Calculated properties

1. amorphous In2O3, O atom (bonded to 4 In at 2.13 to 2.28 Å), defect-free, quenched sample 1: r²SCAN with semicore states (remark: such values missed their lab check; a learned potential made the glass) quadrupole coupling C_Q of ¹⁷O -1.02 MHz
2. N_O-H complex near the a-Al2O3/a-InGaZnO4 interface, 2.5 Å into the a-InGaZnO4 from interface 1: r2SCAN meta-GGA (remark: one site in one model; a metastable level in HSE06; the glass itself may hold the carrier; the same calculation in HSE06 missed its lab check) transition level above valence band of amorphous InGaZnO4 (+1/0) 0.13 eV
3. methylated amorphous SiO2 with 2.8 Si-CH3/nm² and 1.4 OH/nm² (model of SiOCH), reaction OH* + HexSH → C6H13S* + H2O (HexSH = hexanethiol), supercell area 1.45 nm², p_gas = 10 Pa: transition-state theory on r²SCAN+rVV10 (remark: this method missed its lab check on sticking probabilities; one patch of a glass that a learned potential made; the slab may have a lower form) Arrhenius activation energy of the reaction from the adsorbed state (250 °C) 1.65 eV, log10 of the prefactor of the reaction from the adsorbed state in s⁻¹ (250 °C) 11.9, log10 of the rate constant of the reaction from the adsorbed state in s⁻¹ (250 °C) -4.0, log10 of the reverse rate constant in s⁻¹ (250 °C) 3.2, log10 of the reaction probability per collision (250 °C) -14.4
4. silicon (100) surface in the 2×1 reconstruction with one hydrogen atom bonded to each dimer atom, C atom (in C5H5Mg; bonded to H, 2 C and Mg; one of 5 alike) of the adsorbed product of the step Si-H* + MgCp2 → Si-Mg(C5H5)* + CpH, surface coverage 0.85 nm⁻²: r²SCAN+rVV10 (remark: the product may have lower forms) bond length C-H 1.08 Å, bond length C-C 1.42 Å, bond length C-Mg 2.30 Å, height above the adsorbate-free surface's top heavy atom 4.0 Å
5. the gas-phase reaction SiMe3(NMe2) + NH3 → SiMe2(NH2)(NMe2) + CH4: ωB97M(2)//PBE0-D3(BJ) (remark: not checked against measurements; the barrier from the reactants' complex may be much higher) activation enthalpy at 298 K (one step, from separated reactants) 213.9 kJ/mol
6. rutile TiO2 (P42/mnm), F on O's site: HSE06 hybrid DFT distance from the F atom to its nearest neighbour, Ti (charge +1) 2.12 Å, displacement of the F atom from the lattice site (charge +1) 0.03 Å, distance from the F atom to its nearest neighbour, Ti (charge 0) 2.08 Å, displacement of the F atom from the lattice site (charge 0) 0.04 Å
7. single-layer BN stacked on polar single-layer Al2Se3 with the α-In2Se3 structure, √7×√7 on √3×√3 cells, rotated by 11°, the polar layer strained to fit, the polar layer's dipole away from BN, which lies on its sixfold side: HSE06 on r²SCAN+rVV10 geometries (remark: not checked against measurements) valence band maximum relative to the vacuum above (at K in the supercell's folded zone) -6.598 eV, share of the valence band maximum on layer 1 from the bottom 1 %, share of the valence band maximum on layer 2 from the bottom 99 %, conduction band minimum relative to the vacuum above (at M in the supercell's folded zone) -4.630 eV, share of the conduction band minimum on layer 1 from the bottom 100 %, share of the conduction band minimum on layer 2 from the bottom 0.00 %
8. ZnO (space group P63mc) with 2.08% Si occupancy of the Zn sites (8.8×10²⁰ Si atoms per cm³), neutral dopants on a regular lattice, r2SCAN cell of the dopant-free crystal, SOC off: TASK on r²SCAN geometries (remark: the same calculation in HSE06 missed its lab check) optical effective mass along c (undoped host with as many electrons in rigid bands) 0.491 m_e, optical effective mass perpendicular to c (undoped host with as many electrons in rigid bands) 0.513 m_e
9. H in place of N at the 180° domain wall on (10-10) in wurtzite AlN, the zigzag inversion boundary IDB*, charge +2, one defect per 93 Å² of wall, wall moving held flat: HSE06 on r²SCAN+rVV10 geometries (remark: not checked against measurements; uncorrected for its images' field, which can attract the wall) barrier for the wall to step through the defect (easier direction) 2.497 eV, barrier for the wall to step through the defect (harder direction) 3.274 eV, highest overall climb for the wall to pass the defect (easier direction) 3.624 eV, highest overall climb for the wall to pass the defect (harder direction) 3.693 eV
10. hydroxylated (0001) slab of wurtzite ZnO (bridging OH: 5.6 nm⁻²), C atom (in CH3; bonded to 3 H, and to Zn of the surface) of reacted GaMe3 (split into C2H6Ga (on O) and CH3 (on Zn)), surface coverage 0.92 nm⁻²: PBEsol ΔSCF on r²SCAN+rVV10 geometries (remark: not checked against measurements; the slab has an unscreened polarization field; other products may be lower) core-level C 1s binding-energy shift (relative to C bonded to 3 H and Ga in gaseous GaMe3) -3.01 eV
11. the gas-phase reaction Sn(OH) → Sn + OH: CCSD(T)//PBE0-D3(BJ) (remark: not checked against measurements; spin-orbit coupling is treated only roughly) bond dissociation enthalpy at 298 K 342.0 kJ/mol
12. one Fe atom on free-standing monolayer 1H-MoSe2 with two Se vacancies, one in each face and as close as they can be, where it lands, in a periodic sheet of 79 atoms: r²SCAN+rVV10 highest filled level relative to the vacuum (on the atom's side) -4.84 eV, lowest empty level relative to the vacuum (on the atom's side) -4.29 eV
13. diamond-cubic germanium (Fd-3m), interstitial Cr diffusion, path: the lowest for long-range travel, charge +1: HSE06 hybrid DFT (remark: the same calculation in r2SCAN missed its lab check) migration volume (positive if pressure raises the barrier) 5.1 Å³, slope of the migration barrier with tensile biaxial strain in the (001) plane -30 meV/%, slope of the migration barrier with tensile strain under uniaxial stress along [110] (minimum over orientations) -26 meV/%, slope of the migration barrier with tensile strain under uniaxial stress along [110] (maximum over orientations) -3 meV/%
14. adsorbed CH3NCNCH2 on Si-terminated CoSi2(111): RPBE//rev-vdW-DF2 (remark: the same calculation in rev-vdW-DF2 missed its lab check) formation energy (against CH4(g), NH3(g) and H2(g)) 5.58 eV
15. aqueous [Cu(NH3)5]²⁺, square pyramidal, doublet: B3LYP-D4/C-PCM with no outer waters highest harmonic wavenumber 3573 cm-1
16. the gas-phase ion-pair formation e⁻ + RuFCl2 → RuFCl⁺ + Cl⁻ + e⁻: CCSD(T)//ωB97X-D3(BJ) (remark: not checked against measurements) thermochemical threshold energy at 0 K 8.96 eV
17. interstitial H in amorphous In-Ga-O with an In/Ga atomic ratio of 1/1: DD-PBE0 (remark: a learned potential made the glass; not checked against measurements; some of its traps are shallow in r2SCAN, and may ionise in a larger cell) standard deviation over sites of the transition level (+1/-1) 0.17 eV, standard deviation over sites of the transition level (+1/-1, after any downhill hop at each charge) 0.17 eV
18. P42/nmc-phase Hf0.5Zr0.5O2 with 12.5% Gd and 6.25% Ti cation substitution, compensated by vacancies on 3.12% of the O sites, zero stress, one Hf13Zr13Gd4Ti2O62 special quasirandom structure (SQS): r²SCAN+rVV10 (remark: this method missed its lab check; the polar phase is strongly distorted; the tetragonal cell is distorted, and is tetragonal only on average) energy relative to the polar Pca21 phase -20.9 meV per formula unit
19. Cu adatom (single) on Cu(111), top layer Cu_3Zn in composition: r²SCAN+rVV10 (remark: the added element's arrangement is assumed) distance to the nearest Cu atom (at its lowest site) 2.36 Å, height above the clean surface's outermost atom (at its lowest site) 1.69 Å, Bader charge (at its lowest site) 0.03 e, magnitude of its Hirshfeld spin moment (at its lowest site) 0.00 μB
20. amorphous InGaZnO4 (cooled at 3 K/ps), O atom (bonded to 1 In, 1 Ga and 2 Zn at 1.85 to 2.21 Å), defect-free, quenched sample 1: HSE06 on r²SCAN geometries (remark: such values missed their lab check; a learned potential made the glass) quadrupole coupling C_Q of ¹⁷O 3.33 MHz
21. β-silicon nitride (P63/m), Sc substitutional on Si, overall spin moment 1 μB when the defect charge is 0, 0 μB when it is -1: HISS (remark: this method missed its lab check) transition level above valence band (0/-1) 1.01 eV, transition level below conduction band (0/-1) 5.62 eV
22. the gas-phase dissociation InMeF2⁻ → InF2⁻ + CH3: ωB97M-V//ωB97X-D3(BJ) (remark: not checked against measurements) dissociation energy at 0 K 0.97 eV
23. w-aluminum nitride, interstitial O atom, defect charge +1, spin magnetic moment 1 μB: HSE06 hybrid DFT distance from O to N (the nearest N) 1.36 Å, stretching force constant between O and N (the nearest N) 36.3 eV/Å², distance from O to Al (the nearest Al) 1.83 Å, stretching force constant between O and Al (the nearest Al) 8.8 eV/Å², distance from O to Al (the 2nd nearest Al) 1.83 Å, stretching force constant between O and Al (the 2nd nearest Al) 8.2 eV/Å²
24. Ni2Si (dinickel silicide) (Pnma), interstitial O diffusion, along [001], the slowest diffusion direction: r²SCAN+rVV10 + harmonic transition-state theory on rescaled r²SCAN geometries and vibrations (remark: not checked against measurements) log10 of the diffusivity in m²/s (100 °C) -25.2, log10 of the diffusivity in m²/s (400 °C) -17.0, log10 of the diffusivity in m²/s (800 °C) -13.2, activation energy of diffusion (Arrhenius slope at 400 °C) 1.37 eV, log10 of the diffusion prefactor D0 in m²/s (400 °C) -6.7